Calculated properties

## ZnO (P42/mnm), neutral Zn interstitial, under +3% of biaxial strain in the (001) plane, 32-atom cell, O-rich
MACE-MPA-0+D3(BJ) (machine-learned potential) results
remark: doubtful
E_form: 5.02 eV

## ZrHf3O8 (C222)
MACE-MPA-0 (machine-learned potential) results
enthalpy of formation: -3.67 eV atom⁻¹

## orthorhombic NiGe (Pnma), (001) surface, 8.6 Å film
PBEsol results
surface formation energy: 1.68 J m⁻²

## Ti2SiGe3 (C2, No. 5), (100)-oriented surface, 6.4 Å film
PBE results
WF: 4.09 eV

## GaFe3, (111) thin film, about 8 Å thick, with Pt for the outermost Fe
PBE results
density of states within about 0.2 eV of the Fermi energy: 0.696 states/eV per atom
spin polarization near EF: -37.64 %
largest atomic spin magnetic moment: 2.594 μB

## MnGeO3 ilmenite, Au-for-Mn substitution, 1 in 8
LDA results
net spin magnetization integrated over the cell: 4.093 μB
largest atomic spin magnetic moment: 4.242 μB

## face-centered cubic Ti, (110)-oriented surface, 10.0 Å film
WC results
WF: 2.66 eV
observed: Ti (P63/mmc): work function 4.33 eV (approximate)

## PbTiBa2O6 (Fm-3m, No. 225), Rb-for-Ba substitution, 1 in 6
PBEsol results
length of lattice vector a: 8.263 Å
⟨d⟩ from the doped site to its 12 NNs: 2.970 Å
volumetric strain based on volume per atom: 0.248 %

## NbSe2 (P63/mmc, No. 194), nanosheet, 2 layers
PBE+D3(BJ) results
cleavage energy: 0.66 J m⁻²

## Pb3CdO4 (P4mm, No. 99), nanosheet, 2 layers
PBE+D3(BJ) results
cleavage energy: 0.42 J m⁻²

## GaAlNAs (P3m1), Mg substituting for Ga (3-fold site), 25% Mg
r2SCAN+D3(BJ) results
remark: doubtful
density of states within about 0.4 eV of the Fermi energy: 0.159 states/eV per atom

## HfTiC2 (R-3m), (11-20) surface, 7.8 Å film
PET-MAD-S 1.6 (machine-learned potential) results
surface formation energy: 3.91 J m⁻²

## LaY3Al4O12 (Im-3m)
LDA results
remark: doubtful: it includes the strain energy of another functional's geometry
enthalpy of formation: -3.69 eV atom⁻¹

## hcp Cs, (0001)-oriented surface, 17.6 Å film
LDA results
WF: 2.25 eV
observed: Cs (Im-3m): work function 1.91 eV

## CrV2Cs3F12 (Amm2, No. 38)
PBEsol results
total magnetic moment per atom: 0.39 μ_B/atom

## Zn3SSeTe (P3m1, No. 156)
PBE results
theoretical Eg: 0.35 eV

## W2Se3Te (C2/m), sheet, 1 layer
rev-vdW-DF2 results
enthalpy of formation: -0.34 eV atom⁻¹

## α-MoSi2, (001)-oriented surface, 3.9 Å film
LDA results
WF: 4.52 eV
observed: MoSi2 (I4/mmm): work function 4.5 eV (approximate mid-value of reported values)

## Ag
PBE results
density of states within about 0.4 eV of the Fermi energy: 0.268 states/eV per atom

## SbI3Cl5F3 (P1, No. 1)
PBE0 results
theoretical Eg: 3.23 eV

## AlIn5N6 (P3m1, No. 156), neutral vacant N site (site 4 of 6), 36-atom cell
PBE results
remark: doubtful: the result may have an error that comes from the set-up or the analysis
average outward relaxation of the first-neighbor shell around the defect: 0.192 Å

## GaAlP2 (Pmmn, No. 59), (001)-oriented surface, 7.2 Å film
PBEsol results
remark: doubtful
density of states within about 0.2 eV of the Fermi energy: 0.266 states/eV per atom

## rhombohedral WS2, nanosheet, 5 layers
PBE+D3(BJ) results
mean nearest-neighbour distance: 2.408 Å
z_max − z_min of the atomic positions: 27.36 Å
average layer-to-layer distance: 6.051 Å

## Pb7S6Se (C2/m, No. 12)
r2SCAN+rVV10 results
remark: doubtful
electron effective mass: 0.16 m0

## Al2Ga3As2Sb3 (Cm, No. 8), (010)-oriented surface, 4.2 Å film
MACE-MPA-0 (machine-learned potential) results
surface formation energy: 0.44 J m⁻²

## SnGeO4 (I-4m2, No. 119), (100)-oriented surface, 3.9 Å film
rigid-ion Morse (force field) results
surface formation energy: 1.67 J m⁻²

## Sr3Ca, (111) thin film, about 14 Å thick, with La for the outermost Ca
PBE results
mean nearest-neighbour distance: 4.005 Å
z_max − z_min of the atomic positions: 10.19 Å
nearest-neighbour distance from a substitution site to the rest of the slab: 3.918 Å

## C2Si (P3m1), under -1.2% of biaxial strain in the (0001) plane ({111} on the underlying cubic axes)
HSE06 results
theoretical largest spacing between adjacent energy levels near the Fermi level: 2.081 eV
theoretical energy gap between occupied and unoccupied states: 2.081 eV

## GaIn2As3 (Imm2, No. 44), (100)-oriented surface, 6.4 Å film
PET-MAD-S 1.6+D3(BJ) (machine-learned potential) results
surface formation energy: 0.76 J m⁻²

## In2Ga3As5 (R3m), (11-20) surface, 6.2 Å film
PET-MAD-S 1.6 (machine-learned potential) results
surface formation energy: 0.64 J m⁻²

## NaRbH2O2 (Pm, No. 6), neutral F interstitial defect, under +1% of biaxial strain in the (001) plane (on the ordered crystal's own axes), 36-atom cell, from the pure elements
r2SCAN results
remark: doubtful: it includes the strain energy of another functional's geometry
E_form: -1.97 eV

## GeSiO4 (Cmmm, No. 65), (010)-oriented surface, 9.2 Å film
PBEsol results
IP: 7.56 eV